r2SCAN+U predicts that CoInTeO6 in P312 has a rms displacement along one axis at 0 K (Co) of 0.033 Å, a rms displacement along one axis at 0 K (In) of 0.032 Å, a rms displacement along one axis at 0 K (Te) of 0.027 Å and a rms displacement along one axis at 0 K (O) of 0.051 Å.
DFT (r2SCAN) predicts that Sr3In2O6 in I4/mmm (remark: has imaginary modes) has an electronic permittivity of 3.91, a refractive index of 1.98, a birefringence of 0.071, a reflectance below the gap of 0.108, an electronic polarisability of 20.3 Å³ per formula unit and a highest polar longitudinal frequency of 679 cm-1.
DFT (r2SCAN) gives Cu3SbSe4 in P-43m, no. 215 (calculated at 300 K) (remark: metallic, and in good metals electrons carry most of the heat; the lattice part leaves out scattering by electrons, so may be too high) a lattice thermal conductivity of 5.0 W/(m K), an isotopically pure lattice thermal conductivity of 5.0 W/(m K), a lattice thermal conductivity in 100 nm grains of 2.8 W/(m K), a lattice thermal diffusivity of 2.8 mm²/s, an isochoric heat capacity of 1.76 MJ/(m³ K) and a heat capacity weighted anharmonic linewidth percent of frequency of 3.3. Measurements on Cu3SbSe4 (I-42m) find a thermal conductivity of 3.11 W/(m K) (300 K, total).
DFT (r2SCAN) predicts that CsHSO4 in P2_1/c, no. 14 has a vibrational free energy (50 K) of 113 meV/atom, a vibrational free energy (100 K) of 109 meV/atom, a vibrational free energy (200 K) of 94 meV/atom, a vibrational free energy (298 K) of 73 meV/atom, a vibrational free energy (600 K) of -21 meV/atom and a vibrational free energy (1000 K) of -195 meV/atom.